Calculated properties

Nd1 O1 Sb1 Zn1 (space group P4/nmm) was studied in HSEsol, where its static relative permittivity equals 21.9.

Ca3GaAs3 (space group Pnma) was studied in DFT-r2SCAN, where its calculated min. direct gap equals 0.73 eV.

the (01-12) Ba3 S1 Se2 surface (space group P-3m1) was studied in r²SCAN+rVV10, where its ionization potential equals 4.42 eV.

Pd6Ag3Ge (space group C2/m) was studied in DFT-r2SCAN, where its atomic volume equals 15.7 A^3/atom.

Within DFT-r2SCAN, Sn2SeS (space group P21/m) is found to have a formation energy per atom of -0.45 eV/atom.

Within DFT-r2SCAN, Bi1 Ga2 S4 (space group P4/nnc) is found to have a crystallographic density Dx of 4.53 g/cm^3, a formation energy ΔEcp relative to the most competing phases of -34 meV per atom and a cohesive energy of the solid of 3.54 eV/atom.

Ca1 Pr1 Si3 (space group Cmcm) was studied in DFT-r2SCAN, where its atomic volume equals 22.2 A^3/atom.

Mg2 Os1 Y3 (space group Cmmm) was studied in DFT-r2SCAN, where its shear modulus G equals 32 GPa and its tensile modulus equals 80 GPa.